Sr2ScBiO6 (space group R-3)
functional: LC-ωPBE
lowest optical-branch frequency at the BZ center (negative for an imaginary mode): -25.84 cm^-1

BiSbS2F2 (space group Pmn21)
functional: rVV10
lowest optical-branch frequency at the BZ center (negative for an imaginary mode): -76.81 cm^-1

CaSbNO2 (space group Ima2), same cell size and shape as SrSbNO2
functional: DFT-r2SCAN
lowest optical-branch frequency at the BZ center (negative for an imaginary mode): -156.7 cm^-1

B2 CoGa, uniaxial [001] strain of -1%
functional: SG4
lowest optical-branch frequency at the BZ center (negative for an imaginary mode): 246.9 cm^-1